DFT results

According to LAK, Ba2Pd4PNSb2 [P4mm] (remark: doubtful: it includes the strain energy of another functional's geometry) has an enthalpy of mixing ΔH_mix from the P4mm end members BaPd2PSb and BaPd2NSb of 19.09 meV atom⁻¹.